Crystal & Space group & System & Method & Remark & Surface formation energy [J/m^2] \\
\hline
AgInTe$_2$(100) surface & P$\bar{4}$2$_1$m & 14.7-Å-thick slab & PBEsol & doubtful: it includes the strain energy of another functional's geometry & 0.18 \\